DFT results

Calculations on the gas-phase reaction CuCl(OH2) → CuCl + H2O with r²SCAN-D4//PBE0-D3(BJ) (remark: this method missed its lab check) yield a bond dissociation enthalpy at 298 K of 130.9 kJ/mol.